TaSnS<sub>4</sub> [C2/m, #12], 2D sheet, 3 layers by mBEEF (remark: doubtful) → work function 6.02 eV